HSE predicts that the (1 1 0) facet of Sc3Te2Se2 in C2/m (11.1 Å slab) has a density of states N(E) averaged over approximately EF ± 0.2 eV of 0.226 states/eV per atom.
r²SCAN predicts that neutral Fe on the Ge site (Fe_Ge) (6-fold site) in Fe2CuGe2 in Pmma (cell size N_atoms = 30) has a density of states N(E) averaged over approximately EF ± 0.4 eV of 0.502 states/eV per atom, a spin polarization P close to the Fermi level of -32.29 %, a cell spin magnetic moment of 31.36 μ_B and a largest atomic spin magnetic moment of 3.213 μ_B.
CAM-B3LYP gives In6P3As2Sb in P1 a calculated width of the largest electronic gap close to EF of 3.116 eV and a calculated HOMO-LUMO gap of 3.116 eV.
GGA-PBEsol predicts that the (1 0 0) facet of ZnTiZr4 in Cmmm (10.8 Å slab) has a surface formation energy of 1.70 J/m2.